{"compound": "excess argon atom in a-Ru₅₀Ta₅₀", "system": "average over simulation cells, zero-point energy not included", "method": "RPBE on rescaled r2SCAN geometries", "remark": "not checked against measurements; a site's energy may be too low, if the glass itself settled; a most stable site has a host atom moved to another place, and a lower one may have been missed; a learned potential made the glass", "solution energy of argon at the most stable site per atom, w.r.t. Ar gas [eV]": 6.48}